Relaxed structures from a DFT study of interstitial H near the interface of amorphous SiO2 on β-Ga2O3(-201)

They can include metastable forms and reference structures, such as a clean host or a free molecule. Learned potentials proposed many of the starting structures, and made any amorphous part.

A periodic cell (Ga60O156Si33), relaxed in r2SCAN:
249
Lattice="10.5862 0 0 0.3246 10.5813 0 0 0 27.0751" pbc="T T T"
Ga 2.228 4.153 0.041
Ga 7.863 0.598 0.343
Ga 3.946 6.82 0.277
O 9.663 0.896 0.937
O 3.437 5.142 0.895
O 5.602 7.255 0.911
O 7.867 9.45 0.928
O 0.324 6.005 1.05
O 1.344 3.052 1.118
O 2.102 0.441 1.191
O 2.806 8.015 1.243
O 10.723 8.839 1.179
Ga 6.205 8.88 1.336
O 6.832 1.68 1.382
O 4.008 2.463 1.427
Ga 10.226 2.56 1.39
O 8.974 3.829 1.391
O 6.176 4.493 1.402
O 8.299 6.707 1.458
O 4.977 10.165 1.541
Ga 6.586 6.152 2.183
Ga 1.212 7.443 2.175
Ga 5.214 1.262 2.296
Ga 7.321 3.304 2.277
Ga 4.494 4.156 2.28
Ga 9.44 5.467 2.311
Ga 8.739 8.351 2.293
Ga 3.329 9.636 2.348
Ga 2.415 2.116 2.422
Ga 10.839 10.482 2.37
O 0.473 1.659 3.079
O 6.938 8.102 3.089
O 5.004 5.743 3.322
O 10.057 7.231 3.311
O 1.561 9.39 3.293
O 9.324 9.916 3.33
O 5.654 2.902 3.439
O 7.815 5.088 3.446
O 3.313 0.794 3.481
O 2.899 3.651 3.459
O 10.592 4.384 3.527
O 2.149 6.465 3.499
O 8.424 2.236 3.578
O 6.166 0.192 3.664
O 4.264 8.597 3.655
Ga 3.855 6.872 4.132
Ga 7.876 0.58 4.151
Ga 10.036 2.775 4.247
Ga 1.692 4.803 4.157
Ga 5.924 9.13 4.246
Ga 9.893 7.285 5.191
Ga 1.479 9.423 5.196
Ga 3.321 0.956 5.318
Ga 5.511 3.059 5.257
Ga 7.686 5.18 5.269
O 9.396 5.623 5.823
O 0.986 7.748 5.764
O 5.002 1.403 5.899
O 7.203 3.504 5.866
O 3.132 9.855 5.858
O 10.569 0.052 5.967
O 7.807 0.698 6.034
O 1.576 4.918 6.026
O 6.519 6.383 6.011
O 3.738 7 6.004
O 8.689 8.463 5.962
O 2.146 2.152 6.065
O 10.001 2.831 6.072
O 4.359 4.239 6.061
O 5.909 9.16 6.075
Ga 4.972 5.783 7.04
Ga 2.011 6.663 7.027
Ga 7.14 7.899 7.041
Ga 9.323 10.013 6.98
Ga 6.017 0.344 7.129
Ga 0.617 1.556 7.085
Ga 8.204 2.447 7.098
Ga 2.808 3.674 7.085
Ga 10.42 4.563 7.1
Ga 4.16 8.794 7.097
O 5.358 7.526 8.048
O 7.553 9.653 8.045
O 9.433 1.223 8.066
O 1.025 3.329 8.137
O 3.191 5.412 8.075
O 0.465 6.095 8.082
O 2.611 8.185 8.07
O 4.785 10.338 8.125
O 6.698 1.854 8.188
O 8.869 3.954 8.158
O 10.356 8.954 8.206
O 1.633 0.487 8.31
O 6.016 4.716 8.3
O 8.179 6.81 8.267
O 3.84 2.614 8.356
Ga 9.867 7.287 8.798
Ga 1.455 9.382 8.835
Ga 7.69 5.152 8.898
Ga 3.312 0.943 8.96
Ga 5.516 3.065 8.958
Ga 9.304 1.337 9.919
Ga 3.074 5.525 9.937
Ga 5.216 7.665 9.917
Ga 7.386 9.806 9.922
Ga 0.907 3.427 10.023
O 4.767 5.965 10.449
O 6.941 8.077 10.374
O 9.113 10.237 10.37
O 0.373 1.768 10.564
O 2.591 3.878 10.591
O 1.986 6.767 10.747
O 9.78 7.311 10.656
O 4.144 8.91 10.666
O 1.279 9.421 10.671
O 5.95 0.35 10.818
O 3.113 1.143 10.776
O 5.564 3.234 10.823
O 7.605 5.195 10.778
O 10.307 4.575 10.911
O 8.28 2.28 11.263
Ga 7.93 7.04 11.593
Ga 10.184 9.17 11.581
Ga 0.446 6.179 11.673
Ga 2.658 8.36 11.731
Ga 5.694 4.932 11.785
Ga 1.458 0.694 11.885
Ga 4.638 10.438 11.943
Ga 6.397 1.831 11.969
Ga 3.522 2.793 11.99
Ga 8.73 4.133 11.986
O 8.607 8.653 12.43
O 10.351 0.156 12.63
O 6.333 6.471 12.626
O 2.908 9.996 12.673
O 4.735 1.577 12.775
O 4.169 4.412 12.835
O 0.686 7.866 12.812
Ga 9.105 1.407 12.932
O 1.906 2.298 12.908
O 8.961 5.964 12.921
O 1.389 5.149 12.984
O 3.632 7.288 13.009
O 6.993 3.682 13.179
O 5.672 9.367 13.182
O 9.676 3.101 13.344
O 7.462 0.745 13.359
Ga 7.453 9.513 13.53
Ga 3.059 5.685 13.565
Ga 0.835 3.534 13.73
Ga 5.362 7.631 13.734
Si 8.428 6.588 14.41
O 7.383 7.848 14.515
Si 0.578 7.884 14.451
Si 7.035 3.871 14.836
O 1.674 6.831 15.026
O 9.788 7.247 15.028
O 0.912 9.371 14.954
O 7.851 5.255 15.159
O 0.794 4.176 15.447
O 4.863 7.256 15.443
O 5.553 4.012 15.507
O 7.711 2.566 15.557
O 9.334 0.418 15.652
O 3.185 5.178 15.7
Si 1.545 5.487 15.962
Si 0.566 10.446 16.107
O 1.246 1.14 16.276
Si 8.189 1.297 16.439
O 3.338 2.793 16.402
Si 4.245 4.124 16.429
Si 4.937 8.035 16.813
O 3.981 9.368 16.902
O 6.95 0.38 16.957
O 6.467 8.502 17.17
Si 2.218 2.011 17.267
O 0.975 5.955 17.372
O 0.625 9.575 17.46
O 9.014 1.75 17.746
O 4.573 4.582 17.962
Si 6.841 9.803 18.044
O 4.389 7.142 18.074
O 3.117 1.082 18.211
O 1.399 2.991 18.272
O 8.342 4.188 18.292
Si 3.903 10.14 18.337
Si 0.286 6.297 18.798
O 9.258 6.506 18.818
Si 8.634 2.745 18.942
Si 5.005 5.889 18.873
O 6.611 6.074 18.875
O 5.457 10.155 18.875
Si 1.102 9.23 18.97
O 8.081 9.507 19.055
Si 8.06 5.489 19.218
O 2.68 9.5 19.21
O 0.917 7.67 19.316
O 7.244 2.278 19.644
Si 0.809 3.455 19.718
O 0.667 5.065 19.758
O 9.925 2.79 19.92
O 10.631 10.091 19.861
Si 9.089 9.781 20.304
O 4.49 5.875 20.414
O 8.094 5.024 20.772
O 1.75 3.073 20.955
O 8.178 0.436 21.136
Si 7.09 1.611 21.124
O 5.592 1.03 21.33
O 9.205 8.557 21.365
O 3.42 10.334 21.793
Si 4.615 5.558 22.024
Si 7.516 4.362 22.147
O 7.593 2.739 22.174
O 5.923 4.632 22.229
Si 4.282 0.816 22.265
Si 2.488 3.362 22.367
O 3.227 4.803 22.423
O 3.659 2.275 22.487
O 0.977 8.863 22.598
Si 9.914 8.71 22.826
Si 2.289 9.797 22.903
O 4.876 6.81 23.032
O 8.416 4.963 23.343
O 1.412 0.601 23.494
O 9.383 10.099 23.495
O 1.419 3.165 23.592
O 4.814 0.303 23.701
O 9.399 7.425 23.676
O 3.205 9.088 24.033
Si 1.037 1.834 24.44
Si 8.514 6.226 24.368
Si 5.417 7.052 24.582
O 6.967 6.559 24.701
Si 4.515 9.794 24.706
Si 9.043 0.288 24.921
O 10.09 1.565 24.875
O 5.595 8.64 24.942
O 7.711 0.849 25.617
O 4.316 6.465 25.598
O 9.304 5.824 25.737
O 1.955 1.819 25.831
O 1.152 4.862 25.899
O 9.733 9.62 25.925
O 0.726 7.482 26.055
O 4.105 10.527 26.097
O 1.627 9.881 26.164
Si 10.75 6.013 26.448
Si 2.337 0.424 26.646
Si 0.413 8.951 26.614

A periodic cell (Ga120HO312Si66, charge +1), relaxed in HSE06:
499
Lattice="10.9108 10.5813 0 -10.2616 10.5813 0 0 0 27.0751" pbc="T T T"
Ga 2.434 14.971 0.17
Ga -6.544 6.823 0.268
Ga 4.035 6.864 0.332
Ga -2.338 11.136 0.336
Ga 8.274 11.217 0.351
H -1.966 17.136 0.386
Ga -0.367 2.916 0.654
Ga 1.708 4.772 0.698
O -0.842 1.129 0.854
O 3.448 5.195 0.858
O -4.862 7.178 0.925
O -2.619 9.372 0.901
O 7.952 9.467 0.923
O -0.559 11.482 0.929
O 3.828 15.746 0.919
O 5.721 7.252 0.954
O 1.727 13.581 1.006
O 0.684 16.573 1.007
O -1.653 6.566 1.073
O 1.356 3.069 1.197
O -7.698 8.013 1.232
O 2.412 10.914 1.196
O -8.195 11.02 1.213
O 0.464 19.47 1.171
Ga -4.296 8.839 1.302
O 0.146 8.824 1.287
O -1.905 17.282 1.341
O 2.96 8.032 1.398
Ga 6.294 8.894 1.381
O -3.385 12.212 1.366
O 7.244 12.273 1.405
Ga 0.014 13.139 1.358
O -1.238 14.422 1.416
O -4.028 15.092 1.428
O -4.339 4.499 1.5
O -5.531 10.117 1.487
O -6.2 12.999 1.479
O 4.42 12.999 1.462
O -1.557 3.89 1.582
O 5.073 10.176 1.572
O 0.774 5.974 1.698
Ga -2.915 13.829 2.233
Ga -5.751 14.708 2.217
Ga 1.618 18.149 2.218
Ga 0.093 0.118 2.292
Ga -3.171 3.278 2.321
Ga -1.649 8.389 2.258
Ga -7.162 9.635 2.345
Ga -5.015 11.803 2.315
Ga 5.641 11.841 2.317
Ga 4.855 14.682 2.295
Ga -3.689 16.726 2.3
Ga -1.372 19.091 2.297
Ga -4.087 6.123 2.369
Ga 1.423 7.537 2.432
Ga 3.453 9.644 2.423
Ga 0.358 10.503 2.359
Ga -7.826 12.71 2.446
Ga 2.796 12.663 2.359
Ga -0.726 16.03 2.361
Ga -0.94 5.462 2.565
O -3.486 7.981 2.972
O 0.859 12.263 3.04
O 7.11 8.101 3.07
O -8.952 9.336 3.245
O 0.744 1.53 3.346
O -1.174 9.97 3.318
O 9.475 10.056 3.259
O -0.215 17.832 3.251
O 2.953 3.707 3.425
O 5.052 5.72 3.364
O -0.61 7.268 3.431
O 1.619 9.351 3.359
O -4.52 13.467 3.433
O 3.233 14.219 3.397
O -2.359 15.837 3.437
O 5.301 16.275 3.402
O -2.694 5.308 3.465
O -6.818 11.343 3.452
O 3.648 11.35 3.486
O 6.048 13.471 3.471
O 0.397 14.959 3.521
O 2.496 17.047 3.484
O -2.085 2.284 3.65
O -6.168 8.533 3.589
O -3.98 10.67 3.603
O -1.784 12.837 3.562
O 4.448 8.588 3.694
O 6.626 10.751 3.653
O 0.096 4.386 3.753
O 2.282 6.551 3.788
Ga -0.397 2.694 4.223
Ga -4.518 9.042 4.223
Ga -2.319 11.175 4.153
Ga 8.311 11.205 4.177
Ga -0.17 13.348 4.24
Ga 2.079 15.378 4.162
Ga 4.177 17.471 4.159
Ga 1.805 4.836 4.252
Ga 4.012 6.893 4.259
Ga 6.095 9.126 4.286
Ga -9.087 9.442 5.162
Ga -4.706 13.665 5.247
Ga -0.343 17.883 5.186
Ga -2.848 5.208 5.311
Ga -0.698 7.314 5.298
Ga 1.508 9.407 5.277
Ga -6.886 11.527 5.298
Ga 3.681 11.52 5.331
Ga 5.886 13.634 5.291
Ga -2.531 15.8 5.279
O 1.345 18.332 5.71
O -7.411 9.836 5.79
O -5.197 11.988 5.849
O -3.003 14.115 5.828
O -0.808 16.211 5.789
O -3.334 3.529 5.861
O -1.162 5.641 5.896
O 0.987 7.757 5.855
O 8.721 8.481 5.943
O 3.182 9.836 5.867
O 5.373 11.964 5.877
O 0.024 0.034 5.991
O -4.043 6.402 6.016
O 6.556 6.403 6.024
O -1.9 8.506 6.002
O -4.634 9.148 6.043
O 0.34 10.639 5.995
O -2.41 11.305 6.026
O 8.187 11.282 6.045
O 1.948 15.496 6.016
O 4.083 17.584 6.008
O -0.526 2.808 6.084
O 1.65 4.916 6.109
O 3.821 7.025 6.103
O 5.981 9.167 6.101
O -8.035 12.724 6.088
O 2.517 12.726 6.074
O -0.211 13.415 6.057
O -5.849 14.831 6.084
O 4.721 14.813 6.07
Ga -5.585 5.786 7.049
Ga -1.244 10.043 7.018
Ga 9.364 10.023 7.006
Ga 2.362 17.257 7.023
Ga 0.664 1.558 7.083
Ga -2.316 2.451 7.088
Ga 2.864 3.669 7.122
Ga -0.116 4.544 7.124
Ga 5.021 5.789 7.1
Ga 2.049 6.657 7.094
Ga -3.436 7.919 7.078
Ga 7.182 7.914 7.078
Ga -6.404 8.809 7.078
Ga 4.202 8.791 7.141
Ga -4.217 10.949 7.117
Ga 6.383 10.93 7.143
Ga 0.979 12.145 7.098
Ga -2.026 13.049 7.087
Ga 3.171 14.254 7.095
Ga 0.199 15.148 7.091
O -5.211 7.544 8.044
O -7.957 8.206 8.037
O -1.118 1.216 8.081
O 3.245 5.413 8.124
O 0.494 6.089 8.121
O 5.418 7.541 8.091
O 2.639 8.2 8.1
O -3.028 9.685 8.055
O 7.598 9.661 8.062
O -5.788 10.361 8.074
O 4.817 10.353 8.124
O -0.806 11.822 8.073
O 1.38 13.915 8.133
O -1.357 14.556 8.125
O 3.542 15.999 8.071
O 0.82 16.688 8.053
O 1.069 3.318 8.162
O -1.682 3.953 8.161
O -0.212 8.96 8.228
O -3.537 12.464 8.155
O 7.055 12.456 8.153
O 0.13 19.523 8.206
O -4.532 4.722 8.292
O -2.382 6.82 8.278
O -8.592 11.065 8.308
O 1.99 11.067 8.314
O -4.19 15.299 8.313
O -2.03 17.39 8.261
O -6.371 13.193 8.376
O 4.204 13.193 8.356
Ga -0.692 7.288 8.817
Ga -9.104 9.388 8.838
Ga -0.351 17.866 8.815
Ga -2.859 5.153 8.897
Ga 1.473 9.39 8.858
Ga -2.522 15.742 8.91
Ga -6.922 11.527 8.965
Ga 3.666 11.53 8.968
Ga -4.701 13.654 8.975
Ga 5.881 13.652 8.951
Ga -1.247 1.326 9.929
Ga -5.347 7.663 9.92
Ga -3.181 9.808 9.936
Ga 7.423 9.8 9.943
Ga -0.932 11.911 9.931
Ga 3.425 16.1 9.938
Ga 0.934 3.422 10.042
Ga 3.111 5.517 9.983
Ga 5.257 7.656 9.96
Ga 1.257 14.003 10.026
O -3.624 8.077 10.367
O 6.984 8.07 10.38
O -1.454 10.234 10.372
O 9.148 10.229 10.376
O 5.118 16.541 10.431
O 4.806 5.955 10.471
O 0.403 1.763 10.57
O 2.617 3.869 10.611
O 0.725 12.344 10.552
O 2.94 14.453 10.579
O -0.784 7.304 10.669
O -6.425 8.908 10.652
O 4.176 8.9 10.689
O 1.296 9.409 10.687
O 2.334 17.339 10.74
O -0.451 17.879 10.664
O 1.623 19.981 10.668
O -2.948 5.195 10.771
O 2.018 6.761 10.776
O -4.3 10.939 10.803
O 6.302 10.925 10.818
O -7.131 11.717 10.777
O 3.454 11.72 10.778
O -4.648 13.821 10.827
O 5.935 13.815 10.807
O -2.609 15.78 10.778
O -0.247 4.571 10.931
O 0.079 15.152 10.915
O -1.958 12.861 11.26
O 8.633 12.856 11.259
Ga -2.641 7.035 11.594
Ga -0.386 9.164 11.595
Ga -2.304 17.614 11.608
Ga -0.051 19.745 11.595
Ga 0.473 6.178 11.687
Ga -7.905 8.357 11.721
Ga 2.687 8.357 11.747
Ga 0.805 16.758 11.677
Ga -4.544 15.5 11.82
Ga 6.037 15.506 11.775
Ga -5.94 10.444 11.935
Ga -8.786 11.277 11.899
Ga 1.798 11.274 11.895
Ga -1.837 4.132 11.984
Ga 4.657 10.437 11.952
Ga -3.854 12.409 11.963
Ga 6.74 12.411 11.962
Ga -6.738 13.376 12.02
Ga 3.853 13.37 11.996
Ga -1.506 14.716 11.982
O 8.627 8.649 12.433
O -1.974 8.652 12.424
O -4.246 6.471 12.607
O 6.352 6.476 12.626
O 0.097 10.748 12.617
O 10.691 10.742 12.621
O -7.662 9.991 12.661
O 2.925 9.998 12.673
O 4.175 4.415 12.841
O 0.675 7.855 12.827
O -5.516 12.159 12.764
O 5.075 12.16 12.759
O 4.507 14.991 12.807
O 1.013 18.442 12.82
O 1.912 2.298 12.922
O -1.637 5.953 12.927
Ga -1.154 11.988 12.931
Ga 9.44 11.987 12.925
O 2.235 12.886 12.903
O -1.298 16.534 12.934
O 1.406 5.149 13.007
O -6.948 7.272 12.988
O 3.643 7.282 13.028
O 1.733 15.731 12.992
O -4.904 9.364 13.155
O 5.687 9.363 13.184
O -3.285 14.276 13.173
O 7.313 14.252 13.169
O -0.902 3.096 13.337
O -2.795 11.319 13.334
O 7.803 11.318 13.341
O -0.58 13.68 13.333
Ga -3.131 9.508 13.518
Ga 7.466 9.509 13.524
Ga 3.072 5.683 13.596
Ga 3.406 16.254 13.57
Ga 0.835 3.536 13.737
Ga -5.222 7.635 13.71
Ga 5.377 7.631 13.74
Ga 1.161 14.118 13.726
Si -2.184 6.572 14.405
Si -1.844 17.161 14.412
O -3.212 7.843 14.501
O 7.389 7.85 14.512
Si 0.546 7.872 14.461
Si 0.887 18.469 14.456
Si -3.58 3.854 14.825
Si -3.265 14.46 14.829
O 1.649 6.839 15.048
O -0.824 7.221 15.031
O 0.851 9.367 14.952
O 1.986 17.431 15.04
O -0.483 17.816 15.029
O 1.203 19.96 14.953
O -2.781 5.247 15.149
O -2.445 15.838 15.157
O 4.868 7.236 15.44
O -5.756 7.284 15.409
O 1.092 14.768 15.435
O 0.777 4.173 15.45
O -2.603 13.142 15.526
O 8.005 13.131 15.54
O -4.747 14.587 15.503
O 5.843 14.558 15.487
O -0.982 11.008 15.629
O 3.486 15.743 15.63
O 3.158 5.176 15.695
O 9.629 10.993 15.659
Si 1.848 16.074 15.941
Si 1.514 5.488 15.964
Si -10.052 10.443 16.116
Si 0.503 10.451 16.092
O -9.055 11.72 16.308
O 1.513 11.719 16.258
Si 4.217 4.127 16.439
Si -2.136 11.877 16.41
Si 8.476 11.868 16.431
O -6.972 13.393 16.449
O 3.592 13.378 16.392
Si 4.526 14.687 16.392
Si 4.914 8.025 16.803
Si -5.701 8.056 16.78
O 3.941 9.343 16.869
O -6.642 9.396 16.877
O -3.369 10.956 16.925
O 7.236 10.954 16.944
O -4.173 8.504 17.154
O 6.436 8.501 17.161
Si -8.091 12.596 17.302
Si 2.486 12.579 17.256
O 0.932 5.941 17.371
O 0.535 9.594 17.448
O 1.301 16.511 17.367
O 0.911 20.136 17.453
O -1.625 1.747 17.74
O -1.33 12.347 17.716
O 4.827 15.171 17.915
O 4.57 4.597 17.957
O -6.285 7.154 18.013
Si -3.799 9.807 18.022
Si 6.79 9.806 18.034
O 4.359 7.146 18.068
O -2.404 4.155 18.235
O 3.398 11.639 18.17
O -7.188 11.662 18.233
O 1.344 2.974 18.318
Si -6.727 10.139 18.325
Si 3.844 10.114 18.299
O 1.664 13.524 18.285
O -2.051 14.771 18.282
Si -5.685 5.904 18.819
O -4.081 6.097 18.837
Si 0.202 6.29 18.774
O -1.416 6.45 18.764
O 5.394 10.139 18.843
Si 0.591 16.85 18.782
O -1.024 17.047 18.799
Si -2.055 2.74 18.917
Si 4.977 5.903 18.873
Si 1.019 9.235 18.946
O -5.175 10.15 18.86
Si -1.731 13.328 18.91
O -3.685 16.702 18.911
O -2.556 9.524 19.029
Si 1.39 19.784 18.957
Si -2.645 5.469 19.148
O 8.017 9.526 19.065
O -7.945 9.482 19.189
O 2.604 9.485 19.159
Si -2.248 16.075 19.219
O 0.797 7.68 19.281
O 1.208 18.225 19.303
O -3.094 12.829 19.629
O 7.478 12.8 19.606
Si 0.713 3.471 19.733
Si 1.039 14.006 19.707
O 0.962 15.618 19.741
O 0.595 5.081 19.753
O 0.329 20.636 19.849
O -0.772 2.835 19.898
O -0.018 10.105 19.852
O -0.446 13.385 19.88
Si -1.561 9.785 20.286
Si 9.046 9.788 20.294
O 4.657 16.465 20.337
O 4.444 5.869 20.405
O -2.648 4.975 20.688
O -2.205 15.609 20.774
O 1.604 3.105 21.011
O 1.874 13.587 20.997
O -2.173 10.989 21.15
O 8.512 11.051 21.125
Si 7.333 12.135 21.085
Si -3.239 12.183 21.114
O -1.432 8.533 21.308
O 5.896 11.432 21.316
O -4.749 11.641 21.316
O -1.13 19.151 21.367
O 3.398 10.232 21.743
O -7.25 10.379 21.782
Si 4.742 16.167 21.946
Si 4.568 5.546 22.007
Si -3.261 4.349 22.054
O 7.683 13.313 22.128
Si -2.794 14.934 22.132
Si 4.54 11.344 22.196
Si -6.059 11.439 22.243
O 3.951 12.827 22.231
O -2.72 13.315 22.153
O -4.384 15.205 22.215
O 6.091 15.314 22.184
Si 2.738 13.866 22.325
O 3.405 15.336 22.348
Si 2.402 3.401 22.382
O 3.167 4.826 22.411
O 0.953 8.734 22.533
O -6.697 12.888 22.462
O 1.225 19.48 22.596
Si -0.696 8.62 22.756
Si 2.246 9.703 22.824
Si -0.414 19.302 22.818
O -6.068 6.871 22.942
Si -8.394 9.868 22.878
O 4.839 6.788 23.019
O -2.317 4.915 23.224
O 1.602 11.079 23.328
O -1.901 15.537 23.345
O -8.995 11.255 23.419
O -1.23 9.966 23.497
O 9.287 10.085 23.512
O -1.217 7.318 23.569
O 1.375 3.235 23.654
O -5.517 10.945 23.678
O 4.949 11.003 23.721
O 1.818 13.605 23.654
O -0.901 17.999 23.666
O 3.155 9.072 24.003
O -7.495 9.216 24.046
Si -2.309 6.245 24.137
O -3.834 6.721 24.213
Si -1.798 16.811 24.341
Si 0.936 1.873 24.419
Si -5.38 7.131 24.422
Si 1.315 12.245 24.378
Si 5.403 7.107 24.531
O 5.648 8.708 24.711
Si 4.472 9.789 24.652
Si -6.168 9.897 24.701
O -3.326 17.152 24.715
O -0.624 1.65 24.809
O -0.249 12.099 24.754
O -5.163 8.68 24.919
Si -1.226 10.787 24.885
Si 9.294 10.916 24.893
O -1.911 5.851 25.637
O 4.33 6.653 25.628
O -2.557 11.301 25.613
O 7.981 11.446 25.639
O 4.618 17.056 25.574
O 1.745 1.778 25.843
O 2.129 11.996 25.776
O -1.039 16.452 25.772
O -0.727 9.636 25.941
O 9.752 9.736 25.943
O 1.458 15.501 25.862
O 0.949 18.106 26.015
O 4.102 10.337 26.134
O -6.523 10.664 26.086
O -8.911 9.821 26.206
O 0.24 7.202 26.331
O 1.753 9.386 26.308
Si 0.458 16.63 26.404
Si 2.613 10.71 26.648
Si 0.723 19.571 26.606
O 0.073 4.628 26.717
Si 0.347 8.757 26.705
Si -7.984 11.047 26.653
Si -0.829 6.048 26.791
